compound, space group, method, result
trigonal Re2CuKO8, P-3, r2SCAN meta-GGA, E(VB) − E(VB−1) 0.00 eV
CsLiCoBr4, P21/m, HSE06 hybrid DFT, calculated band gap 3.70 eV
tetragonal SnGa3Ni12, P4/mmm, r2SCAN meta-GGA, calculated band gap 0.00 eV
tetragonal MoTi4Se4, I4/m, r2SCAN meta-GGA, elastic shear modulus 57.5 GPa; elastic modulus 144 GPa; Poisson ratio 0.25; crystal density 6.20 g/cm3; bulk modulus of elasticity 94.7 GPa; universal anisotropy 0.63